First-principles data

## monoclinic ZrO$_{2}$ (P2$_{1}$/c), Cl–F defect pair (Cl$_{O}$–F$_{O}$), charge +2, on the O site with 3 Zr at 2.05 to 2.16 Å, atom: Zr with 5 O at 2.01 to 2.27 Å, 1 F at 2.43 Å and 1 Cl at 2.44 Å, 2.4 Å from the defect
PBEsol ΔSCF on r2SCAN geometries results
remark: such values missed their lab check, which had only other elements
change in zirconium 3d binding energy from its perfect-crystal value: 0.48 eV

## zircon (ZrSiO$_{4}$), F-for-O substitution (F$_{O}$), charge +1, atom: Zr with 7 O at 2.04 to 2.30 Å and 1 F at 2.31 Å, 2.3 Å from the defect
r2SCAN ΔSCF results
remark: such values missed their lab check, which had only other elements
change in zirconium 3d binding energy from its perfect-crystal value: 0.52 eV
initial-state contribution to the Zr 3d core-level shift relative to the perfect crystal: 0.53 eV
final-state term of the Zr 3d CLS (referenced to the defect-free bulk): -0.01 eV

## HfZrO4 (Pc), interstitial O next to interstitial O, polar orthorhombic phase, Hf and Zr in alternate (001) planes, charge 0, on the O site with 2 Zr at 2.04 to 2.16 Å and 1 Hf at 2.13 Å, atom: Zr with 8 O at 2.03 to 2.31 Å, 2.1 Å from the defect
r2SCAN ΔSCF results
remark: such values missed their lab check, which had only other elements
change in zirconium 3d binding energy from its perfect-crystal value: -0.13 eV
initial-state contribution to the Zr 3d core-level shift relative to the perfect crystal: -0.13 eV
final-state term of the Zr 3d CLS (referenced to the defect-free bulk): 0.00 eV

## o-Hf$_{0.5}$Zr$_{0.5}$O$_{2}$(100)/a-SiO$_{2}$ heterostructure, Zr atom (bonded to 6 O at 2.01 to 2.36 Å; 2.2 Å from the defect's centre; 3.7 Å into the orthorhombic Hf0.5Zr0.5O2 from the interface) at an O vacancy (charge 0; 1.8 Å into the orthorhombic Hf0.5Zr0.5O2 from the interface) in a stack
r2SCAN ΔSCF on HSE06 geometries results
remark: atoms' shifts narrowly missed their lab check; one small model of the interface; the alloy is an ordered stand-in
core-level Zr 3d binding-energy shift (relative to the mean line inside the orthorhombic Hf0.5Zr0.5O2 without the defect): -1.09 eV

## TiN(111)/o-Hf$_{0.5}$Zr$_{0.5}$O$_{2}$/TiN(111) capacitor with 5.6 excess O atoms/nm², Zr atom (bonded to 6 O at 2.10 to 2.41 Å and 1 C at 2.17 Å; bonded to the added C; 2.7 Å into the orthorhombic Hf0.5Zr0.5O2 from the electrode's outer plane that the polarization points away from) at C on O's site (1.4 Å outside the electrode's outer plane that the polarization points away from) in a stack
PBEsol ΔSCF on r2SCAN geometries results
remark: atoms' shifts narrowly missed their lab check; one small model of the interface; the oxide has a head-to-head domain wall; without the defect, a final state screened by an electron from the metal, up to 1 eV under the poorly screened one; a final state screened by an electron from the metal, up to 1 eV under the poorly screened one
change in the same atom's Zr 3d binding energy on introducing the defect: -0.70 eV
initial-state Zr 3d binding energy shift relative to the same atom in the defect-free structure: -0.79 eV
final-state relaxation contribution to the Zr 3d BE shift vs. the same atom with no defect: 0.09 eV

## amorphous ZrO$_{2}$ MIM capacitor with Pt(111) electrodes, Zr atom (bonded to 5 O at 2.01 to 2.46 Å and 1 Pt at 2.67 Å; 2.5 Å into the amorphous ZrO2 from the electrode's outer plane) in a stack
PBEsol ΔSCF on r2SCAN geometries results
remark: atoms' shifts narrowly missed their lab check; one small model of the interface; the shift's zero is unsure by a few tenths of an eV
core-level shift (CLS) of Zr 3d from its mean binding energy in amorphous ZrO$_{2}$ between 3 and 5.5 Å from the metal: -0.08 eV
initial-state part of the Zr 3d XPS chemical shift, measured from the mean peak position 3–5.5 Å away from the metal in the amorphous ZrO$_{2}$: 0.32 eV
screening contribution to the Zr 3d binding energy shift relative to the average at 3–5.5 Å from the metal in amorphous ZrO$_{2}$: -0.40 eV

## ZrO$_{2}$ on SiO$_{2}$/Si(001), Zr atom (bonded to 6 O at 2.02 to 2.45 Å; 4.8 Å into the amorphous ZrO2 from the SiO2/ZrO2 interface nearest the channel's upper face) in a stack
r2SCAN ΔSCF on HSE06 geometries results
remark: atoms' shifts narrowly missed their lab check; one small model of the interface; a final state kept from drawing electrons into an empty level
Zr 3d binding energy shift relative to the average inside the amorphous ZrO$_{2}$: 0.18 eV

## amorphous ZrO2 on amorphous Al2O3, Zr atom (bonded to 5 O at 1.99 to 2.32 Å; 2.3 Å from the defect's centre; 2.0 Å into the amorphous ZrO2 from the interface) at an O vacancy (charge +2; 3.1 Å into the amorphous ZrO2 from the interface) in a stack
PBEsol ΔSCF on HSE06 geometries results
remark: atoms' shifts narrowly missed their lab check; one small model of the interface; includes a wider rearrangement of the stack
Zr 3d binding energy shift relative to the average inside the defect-free amorphous ZrO$_{2}$: 0.83 eV
Zr 3d ΔBE (initial-state part, ref. mean BE inside a-ZrO$_{2}$ without the defect): 0.76 eV
screening contribution to the Zr 3d binding-energy shift with respect to the average inside the a-ZrO$_{2}$ without the defect: 0.07 eV

## monoclinic HfO$_{2}$ (P2$_{1}$/c), Zr–H defect pair (Zr$_{Hf}$–H$_{i}$), charge +1, atom: Zr with 7 O at 2.04 to 2.30 Å, part of the defect
r2SCAN ΔSCF results
remark: such values missed their lab check, which had only other elements; less sure, as charge may have moved towards the hole
Zr 3d BE shift referenced to the zirconium-on-hafnium defect with charge 0: 0.34 eV
Zr 3d XPS shift due to final-state effects (referenced to zirconium substituting for hafnium in the 0 charge state): 0.00 eV